| Crystal | System | Functional | Remark | Core-level Zn 2p binding-energy shift (relative to its element's mean in the defect-free film) [eV] |
|---|---|---|---|---|
| non-crystalline InGaZnO₄ formed by cooling at 3 kelvin per picosecond | Zn atom (neighbours O at 1.90, 1.90, 2.04 and 2.13 Å; nearest metal Ga at 2.91 Å), defect-free, quenched sample 5 | r2SCAN ΔSCF | not checked against measurements; a learned potential made the glass | 0.08 |